First-principles data

Formula & Space group & Theory & HSE06 band gap pressure coefficient [meV per GPa] & HSE06 band gap volume deformation potential [eV] \\
\hline
Rb2K4CdP2Te & P4/mmm & HSE06, on r2SCAN's cells & 138 & -2.29 \\